Computed values

Q: What does r²SCAN give for Sr$_2$PtZn in R3m?
A: The in-plane ρ$_0$ × λ (⊥ c) is 19.89 10⁻¹⁶ Ω m² and the ρλ figure of merit for c-axis transport is 22.39 10⁻¹⁶ Ω m².

Task: estimate the r²SCAN result for VTiCN in R3m.
Answer: in-plane ρ$_0$ × λ (⊥ c) 8.075 10⁻¹⁶ Ω m² and ρλ figure of merit for c-axis transport 14.69 10⁻¹⁶ Ω m²

Q: What does r²SCAN give for MoP in P$\bar{6}$m2?
A: The in-plane ρ$_0$ × λ (⊥ c) is 13.04 10⁻¹⁶ Ω m² and the ρλ figure of merit for c-axis transport is 9.282 10⁻¹⁶ Ω m².

Task: estimate the GGA-PBEsol result for CaCu$_2$Au$_3$ in P6/mmm.
Answer: in-plane ρ$_0$ × λ (⊥ c) 17.97 10⁻¹⁶ Ω m², ρλ figure of merit for c-axis transport 8.590 10⁻¹⁶ Ω m², ν (Hill average) 0.330, polycrystalline longitudinal sound velocity 3.899 km/s, transverse acoustic velocity v$_T$ in polycrystalline form 1.966 km/s and Debye temperature Θ$_D$ from the average sound velocity 250.4 K

Q: What does GGA-PBEsol give for TiRuWN3 in P-6?
A: The in-plane ρ$_0$ × λ (⊥ c) is 21.00 10⁻¹⁶ Ω m², the ρλ figure of merit for c-axis transport is 7.877 10⁻¹⁶ Ω m² and the ν (Hill average) is 0.362.

Task: estimate the LAK result for Ta in Im-3m (+2% uniaxial strain along [001], other dimensions held).
Answer: in-plane ρ$_0$ × λ (⊥ c) 4.895 10⁻¹⁶ Ω m², ρλ figure of merit for c-axis transport 5.179 10⁻¹⁶ Ω m², total energy per atom referenced to zero strain 5.659 meV atom⁻¹ and tension-positive uniaxial stress 4.878 GPa

Q: What does GGA-PBEsol give for La$_2$AgNiSb$_2$ in P$\bar{6}$m2?
A: The in-plane ρ$_0$ × λ (⊥ c) is 17.58 10⁻¹⁶ Ω m², the ρλ figure of merit for c-axis transport is 28.78 10⁻¹⁶ Ω m², the ν (Hill average) is 0.324, the polycrystalline longitudinal sound velocity is 3.963 km/s, the transverse acoustic velocity v$_T$ in polycrystalline form is 2.023 km/s and the Debye temperature Θ$_D$ from the average sound velocity is 232.2 K.

Q: What does GGA-PBEsol give for Ca2Ir2AlSi in P4mm?
A: The in-plane ρ$_0$ × λ (⊥ c) is 19.35 10⁻¹⁶ Ω m², the ρλ figure of merit for c-axis transport is 21.62 10⁻¹⁶ Ω m², the ν (Hill average) is 0.223, the polycrystalline longitudinal sound velocity is 4.450 km/s, the transverse acoustic velocity v$_T$ in polycrystalline form is 2.658 km/s and the Debye temperature Θ$_D$ from the average sound velocity is 320.9 K.